DFT results

α-cristobalite SiO2(101) with 4.9 single silanols per nm², band of the antisymmetric N-C stretch of CH3 bonded to N (mixed with the rock of CH3 bonded to N; skeletal bend at Si bonded to two C, N and O; one mode per cell) at the reacting site after the step O-H* + SiMe2(NMe2)2 → O-SiMe2(NMe2)* + HNMe2, 1.6 nm² cell | DFT (PBEsol) (remark: not checked against measurements; the product may have lower forms; rough, from few k-points) | integrated IR absorption intensity per cell, summed over both in-plane polarisations 31 km/mol
isolated slab with 10 metal-atom layers built from bulk P42/nmc ZrO2 in the (112) orientation, indexed on a 3.6 × 3.6 × 5.2 Å cell, bare | r²SCAN+rVV10 (remark: not checked against measurements) | mean d(M–O_2c) at the surface 2.04 Å | mean Bader charge of 2-coordinate oxygen at the surface -1.26 e | mean d(M–O_3c) at the surface 2.12 Å | mean Bader charge of 3-coordinate oxygen at the surface -1.32 e